Simulation summary

formula, space group, theory, result, lab value
LiPa9O20, P-1, DFT (r2SCAN), calculated width of the forbidden gap in the insulating spin sub-band 4.21 eV, -
Sr3SbO6, R-3, DFT (r2SCAN), mean Bader basin volume V_Bader of Sr 17.8 Å^3; mean Bader basin volume V_Bader of Sb 9.1 Å^3; mean Bader basin volume V_Bader of O 17.3 Å^3, -
Cu12GaGe3, P4/mmm, DFT (r2SCAN), maximum ρλ over the transport axes 11.3 ×10⁻¹⁶ Ω m², -
Ni2AuGe4, R-3m, DFT (r2SCAN), maximum ρλ over the transport axes 22.1 ×10⁻¹⁶ Ω m², -
CsHfCl5, Immm, r2SCAN+SOC, magnitude of the valence-band spin splitting 0.00 meV; coefficient α of the SOC-induced valence-band spin splitting 0.00 eV Å; spin splitting Δ_CB 0.00 meV; CB spin-splitting coefficient α 0.00 eV Å, -
C5H5NICl, P-1, r2SCAN+rVV10, hole effective mass at 4° from [110] 5.9 m0; hole effective mass at 10° from [1−11] 13 m0, -
Cs2Np2ZrSe6, C2/m, r2SCAN+rVV10, NN Zr–Se separation 2.73 Å; NN Np–Se separation 2.92 Å; NN Cs–Se separation 3.56 Å, -
ordered MgPdIn0.5Ga0.5, Pmc21, DFT (r2SCAN), calculated electronic band gap 0.00 eV, -
Co5PdPt6, Cmmm, DFT (r2SCAN), mean Bader basin volume V_Bader of Co 10.0 Å^3; mean Bader basin volume V_Bader of Pd 14.2 Å^3; mean Bader basin volume V_Bader of Pt 16.8 Å^3, -
BaIrPdGe2, I-4m2, DFT (r2SCAN), shear elastic modulus 29.6 GPa; Young's modulus 77.3 GPa; Poisson coefficient 0.31; crystallographic density D_x 8.74 g/cm³; bulk modulus 65.3 GPa; universal anisotropic index 1.4, -
Sr2Zn12Al5, R-3m, DFT (r2SCAN), strontium electric field gradient (V_zz) 0.29 ×10²¹ V/m²; η_Q(Sr) 0.00; absolute value of eQV_zz/h at the strontium nucleus 2.12 MHz; Sr NQR frequency ν_NQR (highest line) 0.354 MHz, -
orthorhombic NaClO4, Cmcm, r2SCAN shifted to the HSE06 gap, index of refraction for a-polarized light (589 nm) 1.56; refractive index along the b axis at 589 nm 1.57; refractive index for 589 nm light polarised parallel to the c-axis 1.55, "refractive index = 1.46 (at 589 nm, single value), refractive index = 1.4617 (at 589 nm, anisotropic crystal)"